{"compound": "rhombohedral Pd2Se3", "space_group": "R-3m", "method": "r²SCAN+rVV10", "crystal density [g/cm3]": 7.611, "mean nearest-neighbour (NN) spacing [angstrom]": 2.493, "cell parameter a [angstrom]": 3.753, "c-axis length [angstrom]": 48.26, "average nearest-neighbor distance at the 6-coordinate Pd site [angstrom]": 2.539}
{"compound": "hexagonal Sc5Al", "space_group": "P-62m", "method": "GGA-PBEsol", "cell volume per atom [Å^3/atom]": 22.0}
{"compound": "tetragonal dimolybdenum nitride", "method": "r²SCAN", "D(E) averaged from about 0.2 eV below to about 0.2 eV above E_F [states/eV per atom]": 0.667}
{"compound": "Ru4IrPdGe2", "space_group": "P-4m2", "method": "rev-vdW-DF2", "D(E) averaged from about 0.2 eV below to about 0.2 eV above E_F [states/eV per atom]": 0.589}
{"compound": "orthorhombic RuF2Br2", "space_group": "Cmmm", "method": "GGA-PBEsol", "remark": "not the ground state", "magnetic moment per atom [μ_B/atom]": 0.40}
{"compound": "cubic BeZn3S4", "space_group": "P-43m", "method": "PET-MAD-S 1.6 (machine-learned potential)", "v_L (polycrystal) [km s⁻¹]": 5.970, "aggregate shear-wave velocity V_S [km s⁻¹]": 3.336, "θ_D^el [K]": 420.6}
{"compound": "tetragonal Na4WO5", "space_group": "I4", "method": "HSE06", "calculated bandgap [eV]": 5.27}
{"compound": "OsTlCl6", "space_group": "R-3m", "method": "HLE17", "magnetic moment per atom [μ_B/atom]": 0.00}
{"compound": "triclinic Pt10SeS7", "space_group": "P1", "method": "r²SCAN", "heat of formation [eV/atom]": -0.42}
{"compound": "tetragonal C6H8FNSe2", "space_group": "P4_1", "method": "rVV10", "B_0 [GPa]": 15}
{"compound": "monoclinic Li2NiPbO4", "space_group": "P2/m", "method": "r²SCAN", "crystal density [g/cm3]": 6.889, "mean nearest-neighbour (NN) spacing [angstrom]": 2.122, "cell parameter a [angstrom]": 5.213, "b lattice parameter [angstrom]": 3.163, "c-axis length [angstrom]": 5.299, "β angle of the conventional unit cell [degrees]": 108.5}
{"compound": "hexagonal LaTlSeTe", "space_group": "P-6m2", "system": "under biaxial strain of -1.6% in the (0001) plane", "method": "r²SCAN", "cell volume per atom [Å^3/atom]": 34.6}
{"compound": "trigonal PdNi6Ag3Sn2", "space_group": "P-3m1", "method": "SevenNet-0 (machine-learned potential)", "B_0 [GPa]": 136}
{"compound": "monoclinic Na6H4ClF", "space_group": "C2/m", "method": "evGW0@r²SCAN", "calculated minimum direct band gap [eV]": 7.101}
{"compound": "orthorhombic In2Ga3P5", "space_group": "Imm2", "method": "HSE06", "calculated minimum direct band gap [eV]": 1.918, "directional harmonic mean hole mass ⟨1/m_h*⟩⁻¹ [mₑ]": 0.252, "measured": "Ga0.6In0.4P (alloy, F-43m): band gap = 1.85 eV (approximate, 30-35 nm film made by In ion implantation into GaP(111) and annealing)"}
{"compound": "monoclinic Nb2BiN6", "space_group": "C2/m", "method": "MACE-MPA-0 (machine-learned potential)", "remark": "doubtful: it relaxed to a cell whose proportions differ from the given one's by over 8%", "B_0 [GPa]": 114}
{"compound": "orthorhombic carbon monoxide", "space_group": "Pnma", "system": "pressure: 1 GPa", "method": "mBJ", "effective mass of electrons [mₑ]": 1.60}
{"compound": "rhombohedral RbAuF6", "space_group": "R-3", "method": "HSE06", "remark": "doubtful", "effective mass of electrons [mₑ]": 4.01}
{"compound": "tetragonal Mn3Ni2", "space_group": "P4/mmm", "method": "GGA-PBEsol", "remark": "doubtful", "minimum optical phonon frequency ω_min at the Γ point (imaginary modes negative) [1/cm]": 83.44}
{"compound": "PtNi5", "space_group": "P-62m", "method": "WC", "magnetic moment per atom [μ_B/atom]": 0.59}
{"compound": "hexagonal gadolinium scandate", "space_group": "P6_3/mmc", "method": "HSE06", "magnetic moment per atom [μ_B/atom]": 1.40}
{"compound": "Ir4Bi4TeS3", "space_group": "R3", "method": "revPBE0", "calculated minimum direct band gap [eV]": 2.227, "median energy of optical transitions [eV]": 4.274}
{"compound": "InAl4As4Sb", "space_group": "I-4m2", "system": "at 8 GPa", "method": "DSH", "onset of the high-absorption region (α ≥ 10/μm) [eV]": 3.416, "reflectivity at 589 nm [%]": 26.97, "RI at 589 nm": 3.160, "extinction coefficient at 589 nm": 0.018, "RI at 193 nm": 1.815}
{"compound": "tetragonal AgAu2InSb2", "space_group": "P-4m2", "method": "GGA-PBEsol", "D(E) averaged from about 0.2 eV below to about 0.2 eV above E_F [states/eV per atom]": 0.336}